{"compound": "GdPdSb", "space_group": "P63mc", "method": "r2SCAN", "shear modulus [GPa]": 43, "Young's modulus [GPa]": 112}
{"compound": "α-K2Te2", "method": "r2SCAN+rVV10", "shear modulus [GPa]": 8, "Young's modulus [GPa]": 20}
{"compound": "LaAuGe", "space_group": "P63mc", "method": "r2SCAN", "shear modulus [GPa]": 43, "Young's modulus [GPa]": 111}
{"compound": "orthorhombic B4ScW", "space_group": "Cmmm", "system": "spin polarization neglected", "method": "r2SCAN", "shear modulus [GPa]": 225, "Young's modulus [GPa]": 525}
{"compound": "rhombohedral F3Pd", "space_group": "R-3", "method": "r2SCAN", "shear modulus [GPa]": 25, "Young's modulus [GPa]": 63}
{"compound": "rhombohedral AuK5Sb2", "space_group": "R-3m", "method": "r2SCAN+rVV10", "shear modulus [GPa]": 7, "Young's modulus [GPa]": 18}
{"compound": "A15 SnZr3", "space_group": "Pm-3n", "method": "r2SCAN", "shear modulus [GPa]": 48, "Young's modulus [GPa]": 126}
{"compound": "hexagonal InMgYb", "space_group": "P-62m", "method": "r2SCAN", "shear modulus [GPa]": 24.8, "Young's modulus [GPa]": 62}
{"compound": "GdTh2As2Te", "space_group": "P63/mmc", "method": "r2SCAN+rVV10", "shear modulus [GPa]": 40, "Young's modulus [GPa]": 104}
{"compound": "orthorhombic Na2O4U", "space_group": "Cmmm", "method": "r2SCAN", "shear modulus [GPa]": 28, "Young's modulus [GPa]": 69}
{"compound": "orthorhombic MgSn2", "space_group": "Immm", "method": "PBE", "shear modulus [GPa]": 11, "Young's modulus [GPa]": 30}
{"compound": "hexagonal B6Sc2Y", "space_group": "P6/mmm", "method": "r2SCAN", "shear modulus [GPa]": 186.3, "Young's modulus [GPa]": 418}
{"compound": "tetragonal CrMg2Pt3", "space_group": "P4/mmm", "method": "r2SCAN", "shear modulus [GPa]": 78, "Young's modulus [GPa]": 200}
{"compound": "cubic GdHgPd2", "space_group": "Fm-3m", "method": "r2SCAN", "shear modulus [GPa]": 14.4, "Young's modulus [GPa]": 41}
{"compound": "tetragonal Ac4Ni3O9", "space_group": "I4mm", "method": "r2SCAN", "shear modulus [GPa]": 61, "Young's modulus [GPa]": 160}
{"compound": "CsPbLaF6", "space_group": "P3", "method": "r2SCAN+rVV10", "shear modulus [GPa]": 23, "Young's modulus [GPa]": 61}
{"compound": "monoclinic Ag2F8Zr", "space_group": "C2/m", "method": "r2SCAN", "shear modulus [GPa]": 11, "Young's modulus [GPa]": 29}
{"compound": "tetragonal EuPt2Si2", "space_group": "P4/nmm", "method": "r2SCAN", "shear modulus [GPa]": 39, "Young's modulus [GPa]": 106}
{"compound": "monoclinic F8GeHf", "space_group": "C2/c", "method": "r2SCAN+rVV10", "shear modulus [GPa]": 45.7, "Young's modulus [GPa]": 116}
{"compound": "NaCl-type STh", "method": "r2SCAN", "shear modulus [GPa]": 41, "Young's modulus [GPa]": 110}
{"compound": "tetragonal CoLaSi3", "space_group": "I4mm", "method": "r2SCAN", "shear modulus [GPa]": 75.5, "Young's modulus [GPa]": 187}
{"compound": "tetragonal CoEuGa5", "space_group": "P4/mmm", "method": "r2SCAN", "shear modulus [GPa]": 61.3, "Young's modulus [GPa]": 148}
{"compound": "orthorhombic DyFe2O6Y", "space_group": "Pmc21", "method": "r2SCAN+U", "shear modulus [GPa]": 91, "Young's modulus [GPa]": 237}
{"compound": "hexagonal Be3Cr", "space_group": "P63/mmc", "system": "spin polarization neglected", "method": "r2SCAN", "shear modulus [GPa]": 124, "Young's modulus [GPa]": 295}
{"compound": "cubic Ir2MgZr", "space_group": "Fm-3m", "method": "r2SCAN", "shear modulus [GPa]": 97, "Young's modulus [GPa]": 249}
{"compound": "MnNaO6Si2 pyroxene", "method": "r2SCAN+rVV10", "shear modulus [GPa]": 71, "Young's modulus [GPa]": 180}
{"compound": "hexagonal CsF6NaSn2", "space_group": "P63mc", "method": "r2SCAN", "shear modulus [GPa]": 4.4, "Young's modulus [GPa]": 11}
{"compound": "PtAu7In2", "space_group": "Cmmm", "system": "no spin", "method": "r2SCAN", "shear modulus [GPa]": 13, "Young's modulus [GPa]": 38}
{"compound": "monoclinic Hg3O6S", "space_group": "Cm", "method": "r2SCAN+rVV10", "shear modulus [GPa]": 13, "Young's modulus [GPa]": 36}
{"compound": "Na3BiO4", "space_group": "P2/c", "method": "r2SCAN", "shear modulus [GPa]": 45.1, "Young's modulus [GPa]": 111}
{"compound": "α-LiFeO2-type InLiO2", "method": "r2SCAN", "shear modulus [GPa]": 61, "Young's modulus [GPa]": 155}
{"compound": "rhombohedral LuRbS2", "space_group": "R-3m", "method": "r2SCAN", "shear modulus [GPa]": 32, "Young's modulus [GPa]": 78}